Bi10Mo3O24 in C2, C-on-O substitution, Wyckoff 4c, x = 0.18, y = 0.14, z = 0.84, in the chemical potential limit that most favors the defect by r2SCAN with HSE06 band edges (remark: further charges may be stable) → formation energy with Fermi level at valence band top (charge -2) 9.22 eV
La2MgTiO6 (lanthanum magnesium titanate) in P21/c, Mg on the La site, Δμ at the growth limit of lowest defect ΔH_f by r2SCAN with HSE06 band edges (remark: further charges may be stable) → formation energy with Fermi level at valence band top (charge +1) 1.83 eV, formation energy with Fermi level at valence band top (charge -1) 3.62 eV
ordered Mg0.5Zn0.5Te in I-42d, Mg vacancy, Δμ at the growth limit of lowest defect ΔH_f by r2SCAN+rVV10 with HSE06 band edges (remark: further charges may be stable) → formation energy with Fermi level at valence band top (charge +2) 1.50 eV, formation energy with Fermi level at valence band top (charge 0) 2.16 eV, formation energy with Fermi level at valence band top (charge -1) 2.48 eV, formation energy with Fermi level at valence band top (charge -2) 3.61 eV
RbIO4 in I41/a, K on Rb's site, in equilibrium with the phases into which the crystal would decompose by r2SCAN with HSE06 band edges (remark: further charges may be stable) → formation energy with Fermi level at valence band top (charge 0) -0.07 eV
GaAlTe3 in Cc, Si-on-Al substitution, Δμ at the growth limit of lowest defect ΔH_f by r2SCAN+rVV10 with HSE06 band edges → formation energy with Fermi level at valence band top (charge +1) 0.10 eV, formation energy with Fermi level at valence band top (charge 0) 1.23 eV, formation energy with Fermi level at valence band top (charge -1) 2.14 eV
PoO2 (polonium(IV) oxide) in Fm-3m, interstitial Li, Δμ at the growth limit of lowest defect ΔH_f by r2SCAN with HSE06 band edges → formation energy with Fermi level at valence band top (charge +1) -0.43 eV, formation energy with Fermi level at valence band top (charge 0) 2.15 eV
ordered Sr0.25Ca0.75Te in Cmmm, Li-on-Sr substitution, Δμ at the growth limit of lowest defect ΔH_f by r2SCAN+rVV10 with HSE06 band edges (remark: further charges may be stable) → formation energy with Fermi level at valence band top (charge 0) 1.05 eV, formation energy with Fermi level at valence band top (charge -1) 1.21 eV
Mg2HgZnS4 in I-42m, interstitial H, in the growth that favours it most by r2SCAN with HSE06 band edges → formation energy with Fermi level at valence band top (charge +1) -0.29 eV, formation energy with Fermi level at valence band top (charge -1) 4.42 eV